Computed values

| crystal | symmetry | theory | volume [Å³/atom] |
|---|---|---|---|
| K2PdPtBr6 | Fm-3m | r²SCAN+rVV10 | 28 |